Simulation summary

Formula, Symmetry, Case, Functional, Remark, "Change in relaxed cleavage energy per tin atom (energy of segregation from the crystal to the cleaved surface, negative means embrittlement) [eV]", "Relaxed (W_sep − W_sep,pure)/W_sep,pure [%]"
Co, #194, "(0001) cleavage with Sn replacing Co atoms at the fracture plane, Γ_Sn = 4.78 nm⁻² (1 per 4 primitive 2D cells), cell charge q = 0, cleaved between atomic planes spaced by 1.98 Å", RPBE on rescaled PBEsol geometries, the same calculation in PBEsol missed its lab check, -2.09, -40.1